Calculated properties

crystal & case & functional & remark & E$_B$(Ga 2p) − ⟨E$_B$(Ga 2p, defect-free film)⟩ [eV] \\
\hline
amorphous InGaZnO4 (cooled at 3 K/ps) & Ga atom (with a share of the trapped electrons; neighbours O at 1.84, 1.93 and 2.00 Å; nearest metal Zn at 2.55 Å; 1.54 Å from the defect) at an O vacancy (charge 0; the missing O was bonded to 2 Ga and 2 Zn; nearest metals Ga at 1.5 Å, Zn at 1.8 Å, Zn at 1.9 Å, Ga at 2.4 Å and Zn at 3.5 Å) & LAK ΔSCF on r2SCAN geometries & not checked against measurements; a learned potential made the glass & -0.31 \\